compound; symmetry; system; method; remark; result
amorphous TiO₂ with 4.1 OH/nm²; -; reaction OH* + BuSH → SBu* + H2O (BuSH = butanethiol), surface cell area 1.46 nm², p = 10 Pa; transition-state theory on HSE06-D3(BJ)//r²SCAN+rVV10; "r2SCAN+rVV10 missed its lab check on sticking probabilities; one patch of a glass that a learned potential made"; "Arrhenius activation energy of the surface reaction starting from the adsorbed state at 250 °C 0.35 eV; log k (base 10, k in s⁻¹) for the surface reaction from the adsorbed state at 250 °C 8.5; log10 of the reaction probability per impingement at T = 250 °C -1.0"
zinc blende GaN with Sr on 25% of the cation sites and Sn on 25% of the cation sites; -; stress-free, one quasi-random Ga24Sr12Sn12N48 cell; DFT-r2SCAN; not checked against measurements; a 4.880 Å
InP; -; erbium on the indium site, electrically neutral; DFT-r2SCAN; -; onsite force constant Φ_ii of the erbium atom along any direction 10.3 eV/Å²
gas-phase reaction Ni(tmeda)Cl2 → Ni(tmeda)Cl + Cl; -; tmeda: tetramethylethylenediamine; rev-vdW-DF2//PBE0-D3(BJ); not checked against measurements; molar enthalpy of reaction at 298 K 311.7 kJ mol⁻¹
the reaction Ni(CH2CHCH2)Cp(g) + SiH2I2(g) → NiSi(s) + 8/5 CpH(g) + 1/5 H2(g) + 2 HI(g); -; -; optB88-vdW//rev-vdW-DF2; this method missed its lab check, putting depositions too far uphill; "E_elec(products) − E_elec(reactants) 0.09 eV; ΔG_rxn (200 °C, each gas at 1 bar) -1.10 eV; ΔG_rxn (300 °C, each gas at 1 bar) -1.32 eV; ΔG_rxn (400 °C, each gas at 1 bar) -1.54 eV"
AlSb; F-43m; perfect screw dislocation, Burgers vector 1/2⟨110⟩, line along ⟨110⟩, lowest core structure found, dipole array with cores 21 Å apart; HSE06 on r²SCAN geometries; this method missed its lab check; "E_HOMO − E_VBM(bulk), with bulk E_g = 1.79 eV 0.17 eV; lowest unoccupied state above the bulk valence band maximum, for a bulk band gap of 1.79 eV 1.51 eV"
β-Ga₂O₃; -; bismuth on the gallium site, 4i Wyckoff site, 6 O neighbours, mean distance 2.00 Å; r²SCAN with HSE06 band edges; -; "zero-phonon line (ZPL) for hole capture at q = 0 2.12 eV; reorganisation energy λ for hole capture by a centre of charge 0 0.87 eV; mean phonon energy ħω for hole capture at q = 0 65 meV; Huang–Rhys factor (lower bound) for hole capture in the 0 charge state 13.4; ΔE_b (classical, nonradiative hole capture, q = 0) 0.45 eV; emission bandwidth at 300 K for hole capture by a center of charge 0 0.61 eV"
WN/o-Hf₀.₅Zr₀.₅O₂/WN stack in short circuit ((001)-oriented Pca2_1 film, N-terminated (0001) electrodes); -; 8 cation planes thick, ordered alloy, NiAs-type WN strained to fit the film, abrupt single-domain model, polarization counted from cubic fluorite, planes counted from the interface that the polarization points away from; r²SCAN+rVV10; "not checked against measurements; the electrode is strained by up to 7.2%; the relaxation didn't fully converge; an electrode reconstructed"; "out-of-plane polar displacement of cations relative to anions in cation layer 2 0.38 Å; out-of-plane polar displacement of cations relative to anions in cation layer 3 0.38 Å; out-of-plane polar displacement of cations relative to anions in cation layer 4 0.38 Å; out-of-plane polar displacement of cations relative to anions in cation layer 5 0.39 Å; out-of-plane polar displacement of cations relative to anions in cation layer 6 0.40 Å; out-of-plane polar displacement of cations relative to anions in cation layer 7 0.40 Å"
WC; P-6m2; O trapped at a vacancy of C, O next to 6 W and 8 C; DFT-r2SCAN; -; "shortest O-W interatomic distance 2.24 Å; shortest O-C interatomic distance 2.82 Å; off-center displacement of O from the vacancy at the nearest ideal C site 0.00 Å"
InGaZnO₄; P2/m; lithium on the zinc site complexed with an indium vacancy, cation-ordered structure, In site coordinated by 6 O, average distance 2.19 Å, total magnetic moment 2 μB for q = -2 and 1 μB for q = -3; DD-r²SCAN; "one charge is never the lowest (negative U); the pair isn't bound at some charges; such barriers missed their lab check, and real ones can be far lower"; "classical barrier for electron capture at charge state -2 (configuration-coordinate diagram) 0.08 eV; ΔE_b for e⁻ capture (Marcus), initial charge state -2 0.10 eV; Marcus barrier for hole capture in charge state -3 0.16 eV"
diamond cubic Si; Fd-3m; interstitial Tc, charge 0, spin 1/2, about D2d symmetry, nucleus: Si with 4 Si at 2.33 to 2.39 Å and 1 Tc at 2.45 Å, 2.45 Å from the atom with the most spin, mean of 4 alike; PBEsol on HSE06 geometries; "not a gapped ground state in this method; sensitive to the k-mesh"; Voronoi spin population of the atom 0.064 electrons
unimolecular decomposition AuCl(PH₃)⁻ → Cl + Au(PH₃)⁻ in vacuum; -; -; ωB97M-V//ωB97X-D3(BJ); "not checked against measurements; the ion may have a lower form"; dissociation energy at 0 K 3.38 eV